Computed values

Q: What does r2SCAN give for an O atom (bonded to 3 In and 1 Ga; to 2 In and 1 Ga without the defect; 2.46 Å from the defect) at an O vacancy (charge 0; the missing O was bonded to 1 In and 2 Ga; nearest metals Ga at 1.5 Å, In at 1.7 Å, Ga at 2.5 Å, Zn at 3.3 Å and In at 3.4 Å) in low-density a-InGaZnO4 (ρ = 5.53 g/cm³) (remark: such values missed their lab check; a learned potential made the glass)?
A: The NQCC C_Q for ¹⁷O is -2.22 MHz and the EFG asymmetry parameter η is 0.24.